Simulation summary

compound, symmetry, functional, result
Na2BaCaBr6, R3, r2SCAN+rVV10, barium 5p occupation number per atom 6.0; centroid of the occupied Ba 5p PDOS (E_VBM = 0) -11.00 eV; bromine 4p occupation number per atom 5.8; centroid of the occupied Br 4p PDOS (E_VBM = 0) -0.89 eV
hafnium tantalum germanide (Hf₂Ta₃Ge₄), P2₁/c, r2SCAN, hafnium 5d occupation number per atom 3.1; mean energy of the filled hafnium 5d states measured from the Fermi level -3.02 eV; tantalum 5d occupation number per atom 4.2; mean energy of the filled tantalum 5d states measured from the Fermi level -3.09 eV; germanium 4s occupation number per atom 1.2; mean energy of the filled germanium 4s states measured from the Fermi level -10.22 eV
AsNNi₂Sr, Cmcm, r2SCAN, nickel 3d occupation number per atom 8.7; mean energy of the filled nickel 3d states measured from the Fermi level -2.42 eV; arsenic 4s occupation number per atom 1.7; mean energy of the filled arsenic 4s states measured from the Fermi level -11.94 eV; arsenic 4p occupation number per atom 4.1; mean energy of the filled arsenic 4p states measured from the Fermi level -4.12 eV
Ca₂Mg₆Sn₃ intermetallic, P6̄2m, r2SCAN, tin 5s occupation number per atom 1.7; mean energy of the filled tin 5s states measured from the Fermi level -7.44 eV; tin 5p occupation number per atom 4.4; mean energy of the filled tin 5p states measured from the Fermi level -2.12 eV
Ni₃AuGa₂ intermetallic, P4/mmm, r2SCAN, nickel 3d occupation number per atom 8.9; mean energy of the filled nickel 3d states measured from the Fermi level -1.86 eV; gold 5d occupation number per atom 9.7; mean energy of the filled gold 5d states measured from the Fermi level -4.71 eV; gallium 4s occupation number per atom 1.1; mean energy of the filled gallium 4s states measured from the Fermi level -7.75 eV
TiTa2Ir, P42/mmc, r2SCAN, titanium 3d occupation number per atom 2.9; mean energy of the filled titanium 3d states measured from the Fermi level -1.63 eV; tantalum 5d occupation number per atom 4.1; mean energy of the filled tantalum 5d states measured from the Fermi level -2.38 eV; iridium 5d occupation number per atom 7.8; mean energy of the filled iridium 5d states measured from the Fermi level -3.46 eV
PaIrAl intermetallic, P6̄2m, r2SCAN, protactinium 6d occupation number per atom 3.2; mean energy of the filled protactinium 6d states measured from the Fermi level -3.18 eV; protactinium 5f occupation number per atom 1.6; mean energy of the filled protactinium 5f states measured from the Fermi level -1.59 eV; iridium 5d occupation number per atom 7.8; mean energy of the filled iridium 5d states measured from the Fermi level -3.46 eV
La₆Ag₂In intermetallic, Immm, r2SCAN, indium 5s occupation number per atom 1.2; mean energy of the filled indium 5s states measured from the Fermi level -5.40 eV; indium 5p occupation number per atom 2.2; mean energy of the filled indium 5p states measured from the Fermi level -1.40 eV
Sc12Cu5Bi, Immm, r2SCAN, scandium 3d occupation number per atom 1.9; mean energy of the filled scandium 3d states measured from the Fermi level -1.35 eV; copper 3d occupation number per atom 9.6; mean energy of the filled copper 3d states measured from the Fermi level -3.63 eV; bismuth 6s occupation number per atom 1.7; mean energy of the filled bismuth 6s states measured from the Fermi level -11.80 eV
copper indium aluminum selenide (CuInAl₄Se₈), C2, r2SCAN, copper 3d occupation number per atom 9.8; centroid of the occupied Cu 3d PDOS (E_VBM = 0) -0.93 eV; indium 5s occupation number per atom 1.0; centroid of the occupied In 5s PDOS (E_VBM = 0) -6.76 eV; indium 5p occupation number per atom 1.5; aluminum 3p occupation number per atom 1.6
manganese cobalt phosphide (Mn₃CoP₄), Pm, r2SCAN, manganese 3d occupation number per atom 5.9; mean energy of the filled manganese 3d states measured from the Fermi level -2.64 eV; cobalt 3d occupation number per atom 8.0; mean energy of the filled cobalt 3d states measured from the Fermi level -2.43 eV; phosphorus 3p occupation number per atom 3.6; mean energy of the filled phosphorus 3p states measured from the Fermi level -4.91 eV
GeLi₂MgS₄, Pmn2₁, r2SCAN, germanium 4s occupation number per atom 1.2; centroid of the occupied Ge 4s PDOS (E_VBM = 0) -9.48 eV; germanium 4p occupation number per atom 2.2; sulfur 3p occupation number per atom 5.0; centroid of the occupied S 3p PDOS (E_VBM = 0) -1.60 eV
C18H8BrClF2O3, P-1, r2SCAN+rVV10, carbon 2p occupation number per atom 2.6; centroid of the occupied C 2p PDOS (E_VBM = 0) -5.07 eV; hydrogen 1s occupation number per atom 0.7; centroid of the occupied H 1s PDOS (E_VBM = 0) -5.81 eV; oxygen 2p occupation number per atom 4.3; centroid of the occupied O 2p PDOS (E_VBM = 0) -4.86 eV
Ca₄AuBi intermetallic, P2₁/m, r2SCAN, gold 5d occupation number per atom 9.8; mean energy of the filled gold 5d states measured from the Fermi level -4.81 eV; bismuth 6s occupation number per atom 1.9; mean energy of the filled bismuth 6s states measured from the Fermi level -11.10 eV; bismuth 6p occupation number per atom 4.9; mean energy of the filled bismuth 6p states measured from the Fermi level -2.64 eV
Ca3PdAs2, Pnma, r2SCAN, palladium 4d occupation number per atom 9.6; centroid of the occupied Pd 4d PDOS (E_VBM = 0) -3.09 eV; arsenic 4s occupation number per atom 1.8; centroid of the occupied As 4s PDOS (E_VBM = 0) -10.62 eV; arsenic 4p occupation number per atom 4.7; centroid of the occupied As 4p PDOS (E_VBM = 0) -2.43 eV
BCs₂HO₃, Pnma, r2SCAN, oxygen 2p occupation number per atom 5.1; centroid of the occupied O 2p PDOS (E_VBM = 0) -2.48 eV
LaMg₄In₁₅ intermetallic, P4/mmm, r2SCAN, lanthanum 5d occupation number per atom 2.5; mean energy of the filled lanthanum 5d states measured from the Fermi level -2.24 eV; lanthanum 4f occupation number per atom 0.1; mean energy of the filled lanthanum 4f states measured from the Fermi level -1.21 eV; indium 5s occupation number per atom 1.3; mean energy of the filled indium 5s states measured from the Fermi level -5.02 eV
Na₂O₆SnTe, P2₁/c, r2SCAN, tellurium 5p occupation number per atom 1.2; centroid of the occupied Te 5p PDOS (E_VBM = 0) -5.36 eV; oxygen 2p occupation number per atom 5.1; centroid of the occupied O 2p PDOS (E_VBM = 0) -1.99 eV
YMg₂Al intermetallic, F4̄3m, r2SCAN, yttrium 4d occupation number per atom 2.8; mean energy of the filled yttrium 4d states measured from the Fermi level -2.12 eV; aluminum 3p occupation number per atom 3.0; mean energy of the filled aluminum 3p states measured from the Fermi level -2.55 eV
CaPtGa, Pnma, r2SCAN, platinum 5d occupation number per atom 9.2; mean energy of the filled platinum 5d states measured from the Fermi level -3.37 eV; gallium 4s occupation number per atom 1.4; mean energy of the filled gallium 4s states measured from the Fermi level -6.49 eV; gallium 4p occupation number per atom 2.5; mean energy of the filled gallium 4p states measured from the Fermi level -2.93 eV
NiGaAl intermetallic, Pnma, r2SCAN, nickel 3d occupation number per atom 8.9; mean energy of the filled nickel 3d states measured from the Fermi level -2.55 eV; gallium 4s occupation number per atom 1.1; mean energy of the filled gallium 4s states measured from the Fermi level -7.14 eV; gallium 4p occupation number per atom 2.3; mean energy of the filled gallium 4p states measured from the Fermi level -3.78 eV
C₃H₁₀NO₃P, P2₁, r2SCAN+rVV10, carbon 2p occupation number per atom 3.2; centroid of the occupied C 2p PDOS (E_VBM = 0) -3.78 eV; hydrogen 1s occupation number per atom 0.6; centroid of the occupied H 1s PDOS (E_VBM = 0) -5.02 eV; phosphorus 3p occupation number per atom 1.4; centroid of the occupied P 3p PDOS (E_VBM = 0) -4.87 eV
thallium nickel neptunium selenide (TlNiNpSe₃), P2₁/m, r2SCAN+rVV10, thallium 6s occupation number per atom 1.9; mean energy of the filled thallium 6s states measured from the Fermi level -4.83 eV; thallium 6p occupation number per atom 0.9; nickel 3d occupation number per atom 8.7; mean energy of the filled nickel 3d states measured from the Fermi level -2.14 eV; neptunium 6d occupation number per atom 2.2
ScZrPdZn, P4mm, r2SCAN, zinc 3d occupation number per atom 9.9; mean energy of the filled zinc 3d states measured from the Fermi level -7.32 eV
C6H8Cl2N4O8, P21/c, r2SCAN+rVV10, nitrogen 2p occupation number per atom 3.4; centroid of the occupied N 2p PDOS (E_VBM = 0) -6.66 eV; chlorine 3p occupation number per atom 1.4; centroid of the occupied Cl 3p PDOS (E_VBM = 0) -7.73 eV
YFe₆Sn₆ intermetallic, Immm, r2SCAN, yttrium 4d occupation number per atom 2.5; mean energy of the filled yttrium 4d states measured from the Fermi level -2.86 eV; iron 3d occupation number per atom 6.8; mean energy of the filled iron 3d states measured from the Fermi level -2.88 eV; tin 5s occupation number per atom 1.4; mean energy of the filled tin 5s states measured from the Fermi level -8.08 eV
In₅Ga₅Sn intermetallic, P6̄m2, r2SCAN, gallium 4p occupation number per atom 1.9; mean energy of the filled gallium 4p states measured from the Fermi level -4.19 eV; tin 5s occupation number per atom 1.5; mean energy of the filled tin 5s states measured from the Fermi level -6.62 eV; tin 5p occupation number per atom 2.4; mean energy of the filled tin 5p states measured from the Fermi level -2.66 eV
cesium rubidium molybdenum fluoride (Cs₂RbMo₃F₁₂), R3̄m, r2SCAN+U, cesium 5p occupation number per atom 6.0; centroid of the occupied Cs 5p PDOS (E_VBM = 0) -7.19 eV; rubidium 4p occupation number per atom 6.0; centroid of the occupied Rb 4p PDOS (E_VBM = 0) -9.31 eV; molybdenum 4d occupation number per atom 3.8; centroid of the occupied Mo 4d PDOS (E_VBM = 0) -2.80 eV
Ca3In2, P42/mnm, r2SCAN, indium 5s occupation number per atom 1.5; mean energy of the filled indium 5s states measured from the Fermi level -5.28 eV; indium 5p occupation number per atom 3.1; mean energy of the filled indium 5p states measured from the Fermi level -1.49 eV
AgO₈S₂Zn, C2/m, r2SCAN, silver 4d occupation number per atom 9.4; centroid of the occupied Ag 4d PDOS (E_VBM = 0) -2.66 eV; zinc 3d occupation number per atom 10; centroid of the occupied Zn 3d PDOS (E_VBM = 0) -4.46 eV; sulfur 3p occupation number per atom 1.2; centroid of the occupied S 3p PDOS (E_VBM = 0) -6.81 eV
barium titanium germanate, P4bm, r2SCAN, germanium 4p occupation number per atom 1.0; centroid of the occupied Ge 4p PDOS (E_VBM = 0) -3.60 eV; oxygen 2p occupation number per atom 5.1; centroid of the occupied O 2p PDOS (E_VBM = 0) -1.77 eV
CdCl₂I₂Rb₂, Ama2, r2SCAN+rVV10, rubidium 4p occupation number per atom 6.0; centroid of the occupied Rb 4p PDOS (E_VBM = 0) -9.25 eV; cadmium 4d occupation number per atom 10; centroid of the occupied Cd 4d PDOS (E_VBM = 0) -7.03 eV; iodine 5p occupation number per atom 5.6; centroid of the occupied I 5p PDOS (E_VBM = 0) -0.61 eV